With RPBE ΔSCF on r²SCAN+rVV10 geometries, we obtain for a Ta atom (bonded to 5 N, and to N of the surface) of intact adsorbed Ta(NMe2)5 on structurally distorted (100)-oriented cubic TaN with a bare surface (coverage 0.65 per nm²) (remark: its lab check passed, but had no case like this; the thin slab distorts; the surface is metastable, as it has a lower form; partly dissociated, with a bond stretched by over 18%; the slab is probably too thin, so it may be 0.4 eV off; less sure for a transition metal in a compound) a core-level Ta 4f7/2 binding-energy shift (relative to the substrate's own line) of 0.36 eV.